Simulation summary

formula; symmetry; case; method; remark; result
Al_In-H complex near the a-Al₂O₃/a-In₃GaZn₂O₈ interface; -; distance from interface 1 into the amorphous In₃GaZn₂O₈: 2.3 Å; hybrid DFT (HSE06); "one site in one model; one charge is only metastable; this method missed its lab check"; trap energy E_T − E_V for the +1/0 transition, with respect to the a-In₃GaZn₂O₈ valence band 3.93 eV
gas-phase dissociation SnCl(OMe) → SnCl + OCH3; -; -; ωB97M-V//ωB97X-D3(BJ); not checked against measurements; BDE at 0 K 3.38 eV
Al-doped Σ9 (114)[11̄0] symmetric tilt grain boundary of fcc Ir; -; 1 solute atom per 1.25 nm²; DFT (r2SCAN); "only its sign was checked against measurements; the parted cell's thin grains changed as it relaxed"; "Rice-Wang ΔW_sep per solute, no solute migration to a better surface site after cleavage (< 0 embrittling) -0.24 eV; change in work of separation per unit area (solute left in its as-cleaved position) -0.03 J/m²"
one He atom on free-standing graphene with a ten-atom hole (two fused rings) whose 8 rim atoms each carry one H; -; -; rev-vdW-DF2 on r²SCAN+rVV10 geometries; r2SCAN+rVV10 missed its lab check on the few such cases measured; physical adsorption energy (negative = energetically favorable) -0.023 eV
adsorbate-free Mo(110); -; "N atom (in C8H24N4Ta; bonded to 2 C and Ta, and to Mo of the surface; N-C 1.45 to 1.47 Å, N-Ta 2.35 Å, N-surface Mo 2.19 Å) of reacted Ta(NMe2)5 (split into C8H24N4Ta (on Mo) and C2H6N (on Mo)), surface coverage 0.89 nm⁻²"; PBEsol ΔSCF on r²SCAN+rVV10 geometries; "not checked against measurements; other products may be lower"; N 1s binding energy plus the adsorbate-free surface's work function, minus the mean 1s binding energy of the inequivalent N atoms bonded to 2 C and Ta in gas-phase Ta(NMe2)5 0.50 eV
HCOOH adsorbed on Ru(0001) precovered with 1.3 PhEt per nm²; -; 1.59 nm² cell, PhEt: ethylbenzene; rev-vdW-DF2; -; "net QTAIM charge on the adsorbate -0.13 e; adsorption-induced work function shift Δφ -0.23 eV; highest adsorbate normal-mode frequency (harmonic approximation) 2972 1/cm"
Cl-terminated m-HfO₂(1̄11) (9.2 Cl nm⁻²); -; ligand transfer Cl* + BBr3 → Br* + BClBr2, which hands Br to a top Hf atom (originally bonded to 4 O and 3 Cl), 1.31 nm^2 surface supercell; transition-state theory on HSE06-D3(BJ)//r²SCAN+rVV10; "r2SCAN+rVV10 missed its lab check on barriers; a lower path may exist; includes the strain of a crowded layer"; "log10 r (r in s⁻¹ per free site) from the gas phase at 1 Torr, 150 °C -11.4; log10 r (r in s⁻¹ per free site) from the gas phase at 1 Torr, 250 °C -9.1; log10 r (r in s⁻¹ per free site) from the gas phase at 1 Torr, 350 °C -7.5; log10 k (k in s⁻¹) at 150 °C, starting from the adsorbed state -5.6; log10 k (k in s⁻¹) at 250 °C, starting from the adsorbed state -2.3; log10 k (k in s⁻¹) at 350 °C, starting from the adsorbed state 0.0"
tantalum carbide; Fm3̄m, No. 225; interstitial nitrogen diffusion, rate-limiting transition state for 3D diffusion, N with 4 C and 4 Ta neighbors; DFT (r2SCAN); -; "minimum N-C distance 1.83 Å; minimum N-Ta distance 1.99 Å; distance between the N atom and the closest C site of the perfect lattice 1.63 Å; nitrogen hopping distance 0.92 Å"
the gas-phase dissociative electron attachment e⁻ + SiH(CF3) → Si(CF3)⁻ + H; -; -; CCSD(T)//ωB97X-D3(BJ); not checked against measurements; thermodynamic energy threshold E_thr at 0 K 1.38 eV
Ni-terminated δ-Ni₂Si(100) (axes b < a < c) with adsorbed cyclo[CH(SiCl₃)CHCHCHCH]; -; -; RPBE//rev-vdW-DF2; the same calculation in rev-vdW-DF2 missed its lab check on binding energies; "harmonic ΔG_ads at 200 °C, 10 Pa 0.66 eV; harmonic ΔG_ads at 300 °C, 10 Pa 0.96 eV; harmonic ΔG_ads at 400 °C, 10 Pa 1.26 eV"
amorphous Si3N4 with 4.3 NH2 and 4.3 NH per nm²; -; "reaction N-H* + HfI4 → N-HfI3* + HI at a full inhibitor layer of acetylacetone (enol) (bound by Hacac + NH2* → C5H7O2* + NH3; 3.4 per nm²), less one molecule per cell,, 1.16 nm² cell, gas at 10 Pa"; transition-state theory on rev-vdW-DF2//r²SCAN+rVV10; "not checked against measurements; from a constrained structure, not a true saddle; its edge-sharing tetrahedra may be unusually reactive; one patch of a glass that a learned potential made; the slab has a lower form; with estimated vibrations"; base-10 logarithm of the unimolecular rate constant from the adsorbed state in s⁻¹ at 250 °C -18.1
adsorbate-free W(110); -; "surface W atom (bonded to H and 10 W, and to N and C of the adsorbate; 0.2 Å above the adsorbate-free surface's top heavy atom; one of 2 alike) beside reacted Ti(NMe2)4 (split into C8H23N4Ti (on W) and H (on W)), surface coverage 0.88 nm⁻²"; RPBE ΔSCF on r²SCAN+rVV10 geometries; "its lab check passed, but had no case like this; other products may be lower"; "W 4f7/2 core-electron binding energy (CEBE) from E_F on a scale anchored to one measured line 31.52 eV; W 4f7/2 chemical shift referenced to the substrate's own W 4f7/2 line 0.13 eV"
gas-phase ion-pair formation e⁻ + SnMe3I → SnMe3⁺ + I⁻ + e⁻; -; -; ωB97M-V//ωB97X-D3(BJ); not checked against measurements; thermodynamic energy threshold E_thr at 0 K 6.37 eV
gas-phase reaction [ZnH(NMe2)]2 → 2 ZnH(NMe2); -; -; CCSD(T)//PBE0-D3(BJ); not checked against measurements; ΔH_diss at 298 K 159.2 kJ/mol
*SiHN(CH₃)₂ → *SiN(CH₃)₂ + *H on Mo₅Si₃(110) (Si-terminated); -; -; r²SCAN+rVV10//rev-vdW-DF2; not checked against measurements; energy change of the surface reaction, each species adsorbed on its own -0.38 eV
amorphous InGaZnO4 of low density (5.53 g/cm³); -; "Ga atom (neighbours O at 1.84, 1.85 and 1.86 Å; nearest metal Zn at 3.15 Å; 1.89 Å from the defect) with the most spin in its sphere at an O vacancy (charge +1; the missing O was bonded to 2 In and 1 Ga; nearest metals Ga at 1.9 Å, In at 1.9 Å, In at 2.5 Å, Zn at 3.2 Å and In at 3.5 Å)"; DFT (r2SCAN); "a learned potential made the glass; this form is never the stable one in HSE06"; "s-like net spin within the atom's PAW radius 0.053 electrons; p spin population ρ_p inside the atom's PAW sphere 0.070 electrons; d-orbital spin population in the atom's PAW sphere 0.014 electrons"
isolated neutral La–Os diatomic system; -; lowest electronic state found, unrestricted calculation; scalar-relativistic r²SCAN; -; "2M_S at R = 0.9 Å 1; 2M_S at R = 1 Å 1; 2M_S at R = 1.1 Å 1; 2M_S at R = 1.2 Å 1; 2M_S at R = 1.3 Å 1; 2M_S at R = 1.4 Å 1"
appearance of Sn⁺ from gas-phase SnH under electron impact (co-products: H + 2 e⁻); -; -; B2GP-PLYP-D3(BJ)//ωB97X-D3(BJ); not checked against measurements; thermodynamic energy threshold E_thr at 0 K 9.51 eV
NH₂ on Pt(111); -; cell cross-section 1.29 nm^2; optB88-vdW//rev-vdW-DF2; -; "average formation energy per adsorbate at a coverage of 0.8 nm⁻², relative to gas-phase NH₃ and H₂ -0.14 eV; average formation energy per adsorbate at a coverage of 3.1 nm⁻², relative to gas-phase NH₃ and H₂ -0.04 eV; average formation energy per adsorbate at a coverage of 4.7 nm⁻², relative to gas-phase NH₃ and H₂ 0.07 eV; average formation energy per adsorbate at a coverage of 6.2 nm⁻², relative to gas-phase NH₃ and H₂ 0.15 eV; average formation energy per adsorbate at a coverage of 9.3 nm⁻², relative to gas-phase NH₃ and H₂ 0.25 eV; average formation energy per adsorbate at a coverage of 10.9 nm⁻², relative to gas-phase NH₃ and H₂ 0.31 eV"
SiCl₂I adsorbed on the Si-terminated (101̄1) surface of hexagonal MoSi₂; -; -; RPBE//rev-vdW-DF2; "the same calculation in rev-vdW-DF2 missed its lab check; the surface itself rearranges; some starts fell apart, so it may be short-lived"; formation energy referenced to gas-phase HCl, SiH₄, HI and H₂ -1.91 eV
Te-site O₂ substitutional in a freestanding trigonal-prismatic (2H) MoTe₂ monolayer; -; -; dielectric-dependent range-separated hybrid r²SCAN; "the defect holds the carrier little better than the perfect sheet does; such values missed their lab check"; "(-/2-) defect level above the top of the valence band 2.19 eV; (-/2-) defect level below the bottom of the conduction band -0.28 eV; position of the -1/-2 defect transition level relative to E_vac -3.21 eV"
amorphous Si2N2O with 1.7 NH2, 3.4 OH and 3.4 NH per nm²; -; methylsilane adsorbed, 1.18 nm² cell; r²SCAN+rVV10; "not checked against measurements; one patch of a glass that a learned potential made; the slab has a lower form"; E_ads of the molecule (negative = bound) -0.40 eV
α-cristobalite SiO₂(101) surface with 4.9 single silanol groups per nm²; -; "O atom (in C9H17HfN2O3; bonded to C and O) of the adsorbed product of the step O-Hf(C5H5)(NMe2)2* + O3 → O-Hf(NMe2)2(C5H5O3)* (earlier: HfCp(NMe2)3 binds at O-H and loses NMe2 as HNMe2), surface coverage 0.61 nm⁻²"; r²SCAN ΔSCF on r²SCAN+rVV10 geometries; "its lab check passed, but had no case like this; the product may have lower forms"; initial-state contribution to the substrate-referenced oxygen 1s binding-energy shift 1.51 eV
interstitial Y in a-SiN:H with 20 at.% H; -; total charge +1, sample mean over the set of cells; PBEsol on r²SCAN geometries; "not checked against measurements; the glass is a bond-switching model; a lower path may be missing"; activation barrier for moving 10 Å from the ground-state site 3.70 eV